Compound	Functional	Remark	E_bind (positive means attraction) for neutral defects [eV]
C on N's site beside a vacancy of N in free-standing monolayer h-BN	rev-vdW-DF2	not checked against measurements	2.28
W-site Ni paired with a neighbouring Se vacancy in free-standing ML 2H-WSe2	rev-vdW-DF2	not checked against measurements	1.46
2N_Se (adjacent sites, opposite Se planes) in freestanding 1L 2H-MoSe2	rev-vdW-DF2	not checked against measurements	0.11